MnCr2O4 in F-43m, Sn substituting for Cr, 1 in 8; PBEsol (remark: doubtful: the moment doesn't fit the electron count, so bands are partly filled on this k-mesh); net spin moment of the cell: 20.21 μB; largest spin moment on one atom: 3.764 μB